First-principles data

We ran r²SCAN on cubic LiLa2Ru [Fm-3m, cubic] and found that its crystallographic density Dx is 6.65 g/cm^3, its energy relative to the most stable decomposition products is 128 meV atom⁻¹, its E_coh is 4.05 eV atom⁻¹ and its Fermi-level density of states is 0.62 per eV per atom.
We ran r²SCAN on hexagonal Li2Sb [P-62c, hexagonal] and found that its crystallographic density Dx is 3.79 g/cm^3, its energy relative to the most stable decomposition products is -5 meV atom⁻¹, its E_coh is 2.57 eV atom⁻¹ and its Fermi-level density of states is 0.16 per eV per atom. Measurements on it find a density of 3.79 g/cm³ (Mg2Ga type, directly measured density).
When tetragonal Rb2SrTa2O7 [I4/mmm, tetragonal] is calculated with r²SCAN, the crystallographic density Dx is 6.74 g/cm^3, the energy relative to the most stable decomposition products is -51 meV atom⁻¹ and the E_coh is 6.24 eV atom⁻¹.
When tetragonal Mg3Pt3Ge2Sb [I-4m2, tetragonal] is calculated with r²SCAN, the crystallographic density Dx is 8.89 g/cm^3, the energy relative to the most stable decomposition products is 33 meV atom⁻¹, the E_coh is 4.27 eV atom⁻¹ and the Fermi-level density of states is 0.40 per eV per atom.
We ran r²SCAN+rVV10 on tetragonal LiZnPS4 (lithium zinc thiophosphate) [I-4, tetragonal] and found that its crystallographic density Dx is 2.79 g/cm^3, its energy relative to the most stable decomposition products is 12 meV atom⁻¹ and its E_coh is 3.51 eV atom⁻¹.
We ran r²SCAN+U on tetragonal Li7Mn2O2F7 [I4/mmm, tetragonal] and found that its crystallographic density Dx is 3.31 g/cm^3 and its energy relative to the most stable decomposition products is 41 meV atom⁻¹.
We ran r²SCAN+rVV10 on Tl2PbSe2 [P-3m1] and found that its crystallographic density Dx is 8.29 g/cm^3, its energy relative to the most stable decomposition products is 11 meV atom⁻¹ and its E_coh is 3.16 eV atom⁻¹.
When cubic HgTe (mercuric telluride) [Pm-3m, cubic] is calculated with r²SCAN+rVV10, the crystallographic density Dx is 10.27 g/cm^3, the energy relative to the most stable decomposition products is 409 meV atom⁻¹, the E_coh is 1.38 eV atom⁻¹ and the Fermi-level density of states is 0.73 per eV per atom. In the lab, HgTe (F-43m) shows a cohesive energy of 1.6 eV per atom (298 K). In the lab, HgTe (zincblende, F-43m) shows a density of 8.2 g/cm³.